First-principles data

Task: estimate the r2SCAN+rVV10 result for Ti₂Mn₂Co₂SnGe (P4̄m2, no. 115).
Answer: energy of mixing from TiMnCoGe and TiMnCoSn in the F-43m structure 19.93 meV/atom